Calculated properties

compound & symmetry & system & theory & remark & result \\
\hline
Co & Fm-3m, #225 & neutral single vacancy, supercell of 27 atoms & PBEsol & - & electronic density of states near the Fermi level (within about 0.4 eV) 1.164 states/eV per atom; degree of spin polarisation around E$_F$ -61.55 %; net magnetic moment of the simulation cell (spin only) 42.07 μ_B; largest local magnetic moment (spin contribution) 1.666 μ_B \\
HfTi$_2$N$_3$ & P-3m1, #164 & zirconium-for-hafnium substitution, 25% Zr doping & r2SCAN & doubtful: the k-mesh, or the interpolation on it, may be too coarse & electronic density of states near the Fermi level (within about 0.4 eV) 0.373 states/eV per atom \\
NbSe$_2$ & P6$_3$/mmc, #194 & neutral vacant selenium site, supercell of 24 atoms & revTPSS & doubtful & electronic density of states near the Fermi level (within about 0.4 eV) 0.551 states/eV per atom \\
ZrTi2N3 & C2/m & - & LDA & - & electronic density of states near the Fermi level (within about 0.4 eV) 0.394 states/eV per atom \\
Rh$_2$Sn & Pnma, #62 & - & PBEsol & - & electronic density of states near the Fermi level (within about 0.4 eV) 0.724 states/eV per atom \\
NbW3Te8 & Pm & - & r2SCAN+D3(BJ)-ATM & - & electronic density of states near the Fermi level (within about 0.4 eV) 0.278 states/eV per atom \\
WMoGe$_2$Si$_2$ & P4mm, #99 & vanadium-for-tungsten substitution, sublattice concentration 1/4 & PBEsol & - & electronic density of states near the Fermi level (within about 0.4 eV) 0.243 states/eV per atom \\
Pt$_6$Si$_2$Ge & P-6, #174 & - & r2SCAN & - & electronic density of states near the Fermi level (within about 0.4 eV) 0.192 states/eV per atom \\